Computed values

According to HSE06, N on O's site next to interstitial H in cubic Sc2O3 (space group Ia-3) has a metastable transition level above valence band (+4/+3) of 0.94 eV, a metastable transition level below conduction band (+4/+3) of 4.76 eV, a metastable transition level above valence band (+3/+2) of 1.36 eV, a metastable transition level below conduction band (+3/+2) of 4.34 eV, a metastable transition level above valence band (+2/+1) of 1.73 eV and a metastable transition level below conduction band (+2/+1) of 3.97 eV. According to HSE06, W(Ta) in TaRhSr4O8 (space group Cmmm, orthorhombic) has a transition level above valence band (+1/0) of 2.27 eV, a transition level below conduction band (+1/0) of 1.23 eV, a transition level above valence band (0/-1) of 3.17 eV and a transition level below conduction band (0/-1) of 0.33 eV. According to r²SCAN with HSE06 band edges, Ti(Nb) in monoclinic aluminum orthoniobate (space group C2/m, monoclinic) has an emission width at 300 K (electron capture at charge 0) of 0.77 eV. According to r²SCAN with HSE06 band edges, O vacancy in SrCa2O3 (space group P-3m1) (site 1b at 0 0 0.5, in the growth that favours it most) (remark: further charges may be stable) has a formation energy with Fermi level in mid gap of -0.21 eV. According to HSE06, N(O) in wurtzite zinc monoxide has a transition level above valence band (0/-1) of 1.39 eV and a transition level below conduction band (0/-1) of 1.14 eV. In experiments on ZnO (P63mc), the defect level above the valence band is 180 meV (for N, acceptor, photoluminescence) and the defect level above the valence band is 1.6 eV (for N, deep acceptor, (0/-1) transition, N on O site, photo-EPR). According to r²SCAN with HSE06 band edges, Ce(Si) in zinc-blende Ge0.5Si0.5 has a unpaired electrons (charge +1) of 1, a unpaired electrons (charge 0) of 2 and a unpaired electrons (charge -1) of 1. According to r²SCAN with HSE06 band edges, Sc(Si) in pyrochlore-type scandium pyrosilicate (in the growth that favours it most) (remark: further charges may be stable) has a formation energy with Fermi level at valence band top (charge 0) of 3.49 eV and a formation energy with Fermi level at valence band top (charge -1) of 4.70 eV. At the r2SCAN level, the (10-10) SnYb2 surface (space group P63/mmc, hexagonal) (outermost layer a half layer of Yb, subsurface YbSn) shows a surface energy of 0.96 J/m2.